* Co$_{2}$H$_{3}$O$_{9}$P$_{3}$Pb (Cm): r2SCAN+U H 1s electron count per atom (filled states) 1.1, VBM-referenced center of mass of the occupied H 1s partial DOS -4.61 eV, P 3p electron count per atom (filled states) 1.5, VBM-referenced center of mass of the occupied P 3p partial DOS -5.90 eV, O 2p electron count per atom (filled states) 5.1, VBM-referenced center of mass of the occupied O 2p partial DOS -3.42 eV